Simulation summary

Zn2InAs2 (P-3m1) / r2SCAN / quadrupole coupling size (In) 8.05 MHz / highest NQR line (In) 1.34 MHz / field gradient Vzz (As) 4.18 ×10²¹ V/m² / field gradient's asymmetry (As) 0.00 / quadrupole coupling size (As) 31.5 MHz / highest NQR line (As) 15.7 MHz
Cl1 Ir1 La2 (R-3m, #166) / r2SCAN+rVV10 / quadrupole coupling size (Cl) 0.382 MHz / highest NQR line (Cl) 0.191 MHz
I1 Li1 O6 Pd1 (P-31c, #163) / r2SCAN / quadrupole coupling size (I) 104 MHz / highest NQR line (I) 31.1 MHz / field gradient Vzz (O) -15.5 ×10²¹ V/m² / field gradient's asymmetry (O) 0.58 / quadrupole coupling size (O) 9.61 MHz / highest NQR line (O) 2.72 MHz
tetragonal dimanganese boride / r2SCAN / quadrupole coupling size (B) 0.899 MHz / highest NQR line (B) 0.460 MHz
ZnNi2O4 (I41/a) / r2SCAN+U / quadrupole coupling size (Ni) 19.8 MHz / highest NQR line (Ni) 9.96 MHz / field gradient Vzz (O) -5.66 ×10²¹ V/m² / field gradient's asymmetry (O) 0.30 / quadrupole coupling size (O) 3.51 MHz / highest NQR line (O) 1.03 MHz
Pd8BiAs2 (P-1) / r2SCAN / quadrupole coupling size (As) 37.8 MHz / highest NQR line (As) 19.0 MHz
Ga1 Mg1 Pt5 (P4/mmm, #123) / r2SCAN / quadrupole coupling size (Ga) 6.72 MHz / highest NQR line (Ga) 3.36 MHz
Zr3CrAl3Ge2 (P-62m) / r2SCAN / quadrupole coupling size (Cr) 3.50 MHz / highest NQR line (Cr) 1.75 MHz / field gradient Vzz (Al) -2.38 ×10²¹ V/m² / field gradient's asymmetry (Al) 0.37 / quadrupole coupling size (Al) 8.44 MHz / highest NQR line (Al) 2.47 MHz